formula; symmetry; method; calculated VBM–CBM gap [eV]
trigonal BaVAsO6; P312, #149; HISS; 3.65